DFT results

[a photodiode's simulation (drift-diffusion, with HSE06's gap and AMSET on r2SCAN's bands)] wurtzite ZnTe (space group P63mc): bandwidth (BW) as a photodiode = 42.49 GHz, bandwidth-efficiency product = 35.33 GHz, saturation photocurrent per unit area = 12025.4 A/cm²
[a photodiode's simulation (drift-diffusion, with G0W0's gap and AMSET on r2SCAN's bands)] monoclinic SrBiO3, wavelength: 580, thickness: 500, diameter: 5, bias: 0, gap: G0W0, bands: semilocal: bandwidth (BW) as a photodiode = 10.33 GHz, quantum efficiency η at λ = 580 nm = 100 %, bandwidth-efficiency product = 10.33 GHz, saturation photocurrent per unit area = 1759.4 A/cm²
[a photodiode's simulation (drift-diffusion, with HSE06's gap and AMSET on r2SCAN's bands)] CaBi2Se4 (space group R-3m, #166): bandwidth (BW) as a photodiode = 3.99 GHz, bandwidth-efficiency product = 3.99 GHz, saturation photocurrent per unit area = 667.2 A/cm², quantum efficiency η at λ = 780 nm = 100 %
[a photodiode's simulation (drift-diffusion, with HSE06's gap and AMSET on r2SCAN's bands)] InGeSe (space group R-3m, #166): bandwidth (BW) as a photodiode = 33.60 GHz, bandwidth-efficiency product = 33.60 GHz, saturation photocurrent per unit area = 2039.2 A/cm², quantum efficiency η at λ = 670 nm = 100 %
[a photodiode's simulation (drift-diffusion, with HSE06's gap and AMSET on r2SCAN's bands)] AgZn2AlTe4 (space group I-42m, #121): bandwidth (BW) as a photodiode = 14.65 GHz, bandwidth-efficiency product = 14.65 GHz, saturation photocurrent per unit area = 657.5 A/cm², quantum efficiency η at λ = 355 nm = 100 %
[a photodiode's simulation (drift-diffusion, with HSE06's gap and AMSET on r2SCAN's bands)] BiAlSeCl4 (space group I-4, #82): bandwidth (BW) as a photodiode = 0.0381 GHz, bandwidth-efficiency product = 0.04 GHz, saturation photocurrent per unit area = 3.0 A/cm², quantum efficiency η at λ = 193 nm = 100 %
[a photodiode's simulation (drift-diffusion, with HSE06's gap and AMSET on r2SCAN's bands)] PbIn2S4 (space group Pnma, #62): bandwidth (BW) as a photodiode = 0.55 GHz, bandwidth-efficiency product = 0.55 GHz, saturation photocurrent per unit area = 134.2 A/cm², quantum efficiency η at λ = 355 nm = 100 %
[a photodiode's simulation (drift-diffusion, with HSE06's gap and AMSET on r2SCAN's bands)] Ba6ZrO8 (space group Fm-3m): bandwidth (BW) as a photodiode = 1.63 GHz, bandwidth-efficiency product = 1.63 GHz, saturation photocurrent per unit area = 265.9 A/cm², quantum efficiency η at λ = 193 nm = 100 %
[a photodiode's simulation (drift-diffusion, with HSE06's gap and carriers and r2SCAN+rVV10's spectrum)] silicon monoselenide (SiSe) (space group P2_1/c, #14), wavelength: 940, thickness: 600, diameter: 5, bias: 1.2, gap: HSE06, bands: hse06: bandwidth (BW) as a photodiode = 9.38 GHz, quantum efficiency η at λ = 940 nm = 21 %, bandwidth-efficiency product = 1.97 GHz, saturation photocurrent per unit area = 2628.9 A/cm²
[a photodiode's simulation (drift-diffusion, with HSE06's gap and AMSET on r2SCAN's bands)] LiGe2N3 (space group Cmc2_1, #36) (remark: for evenly absorbed light, since the calculation absorbs none): bandwidth (BW) as a photodiode = 1.69 GHz, saturation photocurrent per unit area = 287.1 A/cm²
[a photodiode's simulation (drift-diffusion, with HSE06's gap and AMSET on r2SCAN's bands)] Pb2Y2O7 (space group Fd-3m, #227): bandwidth (BW) as a photodiode = 4.79 GHz, bandwidth-efficiency product = 4.79 GHz, saturation photocurrent per unit area = 393.5 A/cm², quantum efficiency η at λ = 193 nm = 100 %
[a photodiode's simulation (drift-diffusion, with HSE06's gap and carriers and r2SCAN+rVV10's spectrum)] Bi3InSe6 (space group R3m): bandwidth (BW) as a photodiode = 7.07 GHz, bandwidth-efficiency product = 7.04 GHz, saturation photocurrent per unit area = 1063.0 A/cm², quantum efficiency η at λ = 980 nm = 100 %
[a photodiode's simulation (drift-diffusion, with HSE06's gap and AMSET on r2SCAN's bands)] LaTeI (space group Pnma, #62), wavelength: 193, thickness: 2000, diameter: 50, bias: 3, gap: HSE06, bands: semilocal: bandwidth (BW) as a photodiode = 0.36 GHz, quantum efficiency η at λ = 193 nm = 100 %, bandwidth-efficiency product = 0.36 GHz, saturation photocurrent per unit area = 22.0 A/cm²
[a photodiode's simulation (drift-diffusion, with HSE06's gap and AMSET on r2SCAN's bands)] caesium hexachloroniobate(V) (CsNbCl6) (space group C2/c, #15), wavelength: 330, thickness: 2000, diameter: 50, bias: 3, gap: HSE06, bands: semilocal: bandwidth (BW) as a photodiode = 0.04 GHz, quantum efficiency η at λ = 330 nm = 100 %, bandwidth-efficiency product = 0.04 GHz, saturation photocurrent per unit area = 1.5 A/cm²
[a photodiode's simulation (drift-diffusion, with HSE06's gap and AMSET on r2SCAN's bands)] CdInSbTe (space group Pmn2_1, #31), wavelength: 470, thickness: 500, diameter: 20, bias: 1.2, gap: HSE06, bands: semilocal: bandwidth (BW) as a photodiode = 38.65 GHz, quantum efficiency η at λ = 470 nm = 100 %, bandwidth-efficiency product = 38.65 GHz, saturation photocurrent per unit area = 7043.3 A/cm²
[a photodiode's simulation (drift-diffusion, with HSE06's gap and carriers and r2SCAN's spectrum)] ZnIn2SiN4 (space group I-42m) (remark: for evenly absorbed light, since the calculation absorbs none): bandwidth (BW) as a photodiode = 19.53 GHz, saturation photocurrent per unit area = 6875.4 A/cm²
[a photodiode's simulation (drift-diffusion, with HSE06's gap and AMSET on r2SCAN's bands)] ordered Sc0.5Ga0.5N (space group Pna2_1, #33): bandwidth (BW) as a photodiode = 3.34 GHz, bandwidth-efficiency product = 3.34 GHz, saturation photocurrent per unit area = 328.2 A/cm², quantum efficiency η at λ = 248 nm = 100 %
[a photodiode's simulation (drift-diffusion, with HSE06's gap and AMSET on r2SCAN's bands)] CuGa2AsS2 (space group I-4m2, #119): bandwidth (BW) as a photodiode = 17.88 GHz, bandwidth-efficiency product = 17.88 GHz, saturation photocurrent per unit area = 877.4 A/cm², quantum efficiency η at λ = 355 nm = 100 %
[a photodiode's simulation (drift-diffusion, with HSE06's gap and AMSET on r2SCAN's bands)] calcium monoaluminate (CaAl2O4) (space group P2_1, #4), wavelength: 193, thickness: 2000, diameter: 80, bias: 5, gap: HSE06, bands: semilocal: bandwidth (BW) as a photodiode = 0.17 GHz, quantum efficiency η at λ = 193 nm = 67 %, bandwidth-efficiency product = 0.11 GHz, saturation photocurrent per unit area = 62.6 A/cm²
[a photodiode's simulation (drift-diffusion, with HSE06's gap and AMSET on r2SCAN's bands)] Ba2TeF2 (space group P-3m1, #164), wavelength: 193, thickness: 2000, diameter: 80, bias: 5, gap: HSE06, bands: semilocal: bandwidth (BW) as a photodiode = 0.64 GHz, quantum efficiency η at λ = 193 nm = 100 %, bandwidth-efficiency product = 0.64 GHz, saturation photocurrent per unit area = 43.5 A/cm²
[a photodiode's simulation (drift-diffusion, with HSE06's gap and AMSET on r2SCAN's bands)] LiAl(CN2)2 (space group Pbcn, #60): bandwidth (BW) as a photodiode = 2.10 GHz, bandwidth-efficiency product = 2.10 GHz, saturation photocurrent per unit area = 148.26 A/cm², quantum efficiency η at λ = 193 nm = 100 %
[a photodiode's simulation (drift-diffusion, with HSE06's gap and AMSET on r2SCAN's bands)] ferrielectric copper indium phosphorus sulfide: bandwidth (BW) as a photodiode = 9.02 GHz, bandwidth-efficiency product = 9.02 GHz, saturation photocurrent per unit area = 670.9 A/cm², quantum efficiency η at λ = 213 nm = 100 %
[a photodiode's simulation (drift-diffusion, with HSE06's gap and AMSET on r2SCAN's bands)] AgCu2PS4 (space group Pmn2_1, #31): bandwidth (BW) as a photodiode = 10.32 GHz, bandwidth-efficiency product = 10.32 GHz, saturation photocurrent per unit area = 494.0 A/cm², quantum efficiency η at λ = 193 nm = 100 %
[a photodiode's simulation (drift-diffusion, with HSE06's gap and AMSET on r2SCAN's bands)] beta-Ge3N4 (space group P63/m) (remark: for evenly absorbed light, since the calculation absorbs none): bandwidth (BW) as a photodiode = 1.07 GHz, saturation photocurrent per unit area = 172.8 A/cm²